{"formula": "monoclinic potassium calcium copper oxide (K5CaCu5O6)", "sg": "C2/m", "xc": "r²SCAN+U", "density [g/cc]": 3.50, "energy above the lowest-energy combination of other phases [meV/atom]": 55}
{"formula": "rhombohedral lithium tantalum nitride (LiTaN2)", "sg": "R-3m", "case": "(0001) slab", "xc": "r²SCAN+rVV10", "surface energy per unit area [J m⁻²]": 1.07}